Simulation summary

We ran r²SCAN on CaY2Zr3N6 (space group C2/m) and found that its absorption of a small sphere in water (400 to 700 nm) is 8.5 μm²/μm³ and its absorption of a small sphere in water (700 to 1350 nm) is 35 μm²/μm³. When Rh2Al8Si (space group C2/m) is calculated with r²SCAN, the absorption of a small sphere in water (400 to 700 nm) is 7.9 μm²/μm³ and the absorption of a small sphere in water (700 to 1350 nm) is 3.9 μm²/μm³. We ran r²SCAN on NiPd6Pt (space group P4/mmm) and found that its absorption of a small sphere in water (400 to 700 nm) is 14 μm²/μm³ and its absorption of a small sphere in water (700 to 1350 nm) is 2.7 μm²/μm³. When Y4AlTe3 (space group Cmmm) is calculated with r²SCAN+rVV10, the absorption of a small sphere in water (400 to 700 nm) is 20 μm²/μm³ and the absorption of a small sphere in water (700 to 1350 nm) is 11 μm²/μm³. When Hf2Ni2Cu3 (space group C2/m) is calculated with r²SCAN, the absorption of a small sphere in water (400 to 700 nm) is 16 μm²/μm³ and the absorption of a small sphere in water (700 to 1350 nm) is 4.9 μm²/μm³. When La3MgPd12 (space group P4/mmm) is calculated with r²SCAN, the absorption of a small sphere in water (400 to 700 nm) is 11 μm²/μm³ and the absorption of a small sphere in water (700 to 1350 nm) is 6.2 μm²/μm³. When Ba2MgZnBi4 (space group I-4m2) is calculated with r²SCAN+rVV10, the absorption of a small sphere in water (400 to 700 nm) is 9.3 μm²/μm³ and the absorption of a small sphere in water (700 to 1350 nm) is 12 μm²/μm³. We ran r²SCAN on ZrTaRu (space group Cmcm) and found that its absorption of a small sphere in water (400 to 700 nm) is 9.5 μm²/μm³ and its absorption of a small sphere in water (700 to 1350 nm) is 3.5 μm²/μm³. When silver bismuthate (space group R-3) is calculated with r²SCAN, the absorption of a small sphere in water (400 to 700 nm) is 17 μm²/μm³ and the absorption of a small sphere in water (700 to 1350 nm) is 6.0 μm²/μm³. When Zr3Rh2Zn (space group P4/mmm) is calculated with r²SCAN, the absorption of a small sphere in water (400 to 700 nm) is 19 μm²/μm³ and the absorption of a small sphere in water (700 to 1350 nm) is 4.6 μm²/μm³. When IrPd4In5 (space group P4/mmm) is calculated with r²SCAN, the absorption of a small sphere in water (400 to 700 nm) is 25 μm²/μm³ and the absorption of a small sphere in water (700 to 1350 nm) is 6.3 μm²/μm³. We ran r²SCAN on Ca2Pt2Bi (space group C2/c) and found that its absorption of a small sphere in water (400 to 700 nm) is 18 μm²/μm³ and its absorption of a small sphere in water (700 to 1350 nm) is 6.9 μm²/μm³. When Y6Mg23Ru (space group Fm-3m) is calculated with r²SCAN, the absorption of a small sphere in water (400 to 700 nm) is 15 μm²/μm³ and the absorption of a small sphere in water (700 to 1350 nm) is 3.2 μm²/μm³. We ran r²SCAN on Ca3Zn2Si4 (space group C2/m) and found that its absorption of a small sphere in water (400 to 700 nm) is 12 μm²/μm³ and its absorption of a small sphere in water (700 to 1350 nm) is 7.1 μm²/μm³. When Sc2IrPtIn4 (space group Amm2) is calculated with r²SCAN, the absorption of a small sphere in water (400 to 700 nm) is 13 μm²/μm³ and the absorption of a small sphere in water (700 to 1350 nm) is 4.9 μm²/μm³. When ReGa4 (space group Im-3m) is calculated with r²SCAN, the absorption of a small sphere in water (400 to 700 nm) is 5.3 μm²/μm³ and the absorption of a small sphere in water (700 to 1350 nm) is 13 μm²/μm³. When SrAu2GaAl (space group P4/nmm) is calculated with r²SCAN, the absorption of a small sphere in water (400 to 700 nm) is 24 μm²/μm³ and the absorption of a small sphere in water (700 to 1350 nm) is 3.6 μm²/μm³. We ran r²SCAN on Rh5Zn4Al (space group P4/mmm) and found that its absorption of a small sphere in water (400 to 700 nm) is 20 μm²/μm³ and its absorption of a small sphere in water (700 to 1350 nm) is 7.6 μm²/μm³. We ran r²SCAN on TaV2Ga (space group P4/mmm) and found that its absorption of a small sphere in water (400 to 700 nm) is 11 μm²/μm³ and its absorption of a small sphere in water (700 to 1350 nm) is 3.3 μm²/μm³. We ran r²SCAN+rVV10 on Sr2C2I (space group P-1) and found that its absorption of a small sphere in water (400 to 700 nm) is 14 μm²/μm³ and its absorption of a small sphere in water (700 to 1350 nm) is 15 μm²/μm³. We ran r²SCAN on ZrVRu (space group Imma) and found that its absorption of a small sphere in water (400 to 700 nm) is 9.5 μm²/μm³ and its absorption of a small sphere in water (700 to 1350 nm) is 3.1 μm²/μm³. When Nb6C3N (space group R3) is calculated with r²SCAN, the absorption of a small sphere in water (400 to 700 nm) is 12 μm²/μm³ and the absorption of a small sphere in water (700 to 1350 nm) is 4.0 μm²/μm³. When CaYAg3 (space group Cmcm) is calculated with r²SCAN, the absorption of a small sphere in water (400 to 700 nm) is 41 μm²/μm³ and the absorption of a small sphere in water (700 to 1350 nm) is 4.0 μm²/μm³. When La2Ni3IrGa4 (space group P-4m2) is calculated with r²SCAN, the absorption of a small sphere in water (400 to 700 nm) is 19 μm²/μm³ and the absorption of a small sphere in water (700 to 1350 nm) is 5.8 μm²/μm³. We ran r²SCAN on LiRu2Ga3 (space group Cmmm) and found that its absorption of a small sphere in water (400 to 700 nm) is 17 μm²/μm³ and its absorption of a small sphere in water (700 to 1350 nm) is 7.4 μm²/μm³. When AcNiSi3 (space group I4mm) is calculated with r²SCAN, the absorption of a small sphere in water (400 to 700 nm) is 11 μm²/μm³ and the absorption of a small sphere in water (700 to 1350 nm) is 4.6 μm²/μm³. We ran r²SCAN on Ni12GeSi3 (space group P4/mmm) and found that its absorption of a small sphere in water (400 to 700 nm) is 16 μm²/μm³ and its absorption of a small sphere in water (700 to 1350 nm) is 2.2 μm²/μm³. When Zr4CuC2N (space group R-3m) is calculated with r²SCAN, the absorption of a small sphere in water (400 to 700 nm) is 17 μm²/μm³ and the absorption of a small sphere in water (700 to 1350 nm) is 7.1 μm²/μm³. When Ir4InSn6 (space group I-42m) is calculated with r²SCAN, the absorption of a small sphere in water (400 to 700 nm) is 9.1 μm²/μm³ and the absorption of a small sphere in water (700 to 1350 nm) is 6.5 μm²/μm³. When LaCo2B2N (space group I4/mmm) is calculated with r²SCAN, the absorption of a small sphere in water (400 to 700 nm) is 16 μm²/μm³ and the absorption of a small sphere in water (700 to 1350 nm) is 4.5 μm²/μm³. When Ca2MgZn5 (space group Cmcm) is calculated with r²SCAN, the absorption of a small sphere in water (400 to 700 nm) is 24 μm²/μm³ and the absorption of a small sphere in water (700 to 1350 nm) is 2.9 μm²/μm³. We ran r²SCAN on Au8Zn3Al2 (space group Cmmm) and found that its absorption of a small sphere in water (400 to 700 nm) is 17 μm²/μm³ and its absorption of a small sphere in water (700 to 1350 nm) is 2.4 μm²/μm³.